Calculated properties

compound; symmetry; system; method; volume [Å³ per atom]
Sc2RuSn; P4/mmm; -; optPBE-vdW; 20.2
MgV3N; Pm-3m, No. 221; -; r2SCAN+SOC; 12.6
Ti5V; P-62m, No. 189; -; r2SCAN+rVV10; 16.5
Sc2MgSi2; P4/mbm, No. 127; -; r²SCAN; 18.6
Si3C; C2/m, No. 12; (001) biaxial strain, ε = +1.5%; GFN1-xTB (tight binding); 16.5
Ba4PBiO; I4mm, No. 107; -; PBEsol; 33.8
Nb2Ga; P-62m; -; HSE06; 17.2
Cd5MgS4Te2; P3m1; -; HSE06; 28.1
K2SnHfTeSe3; Pm; -; mBEEF; 30.2
Sc2AsTe; P6_3/mmc, No. 194; (0001) biaxial strain, ε = -1%; TM; 22.1
HfTaAsP; P-6m2, No. 187; -; MACE-MPA-0 (machine-learned potential); 17.8
TiNiIrAl; F-43m; at 8 GPa; r²SCAN; 13.0